Cd5MgTe6 in P-4m2, neutral cadmium monovacancy (V_Cd) (site 2 of 3), 24-atom cell; DFT (r2SCAN); mean outward shift of the defect site's first shell of neighbours: -0.217 Å; largest shift of a host atom: 0.235 Å
Pd2SrSiAs in I4mm, neutral arsenic monovacancy (V_As), 25-atom cell; DFT (r2SCAN); mean outward shift of the defect site's first shell of neighbours: 0.257 Å; largest shift of a host atom: 0.288 Å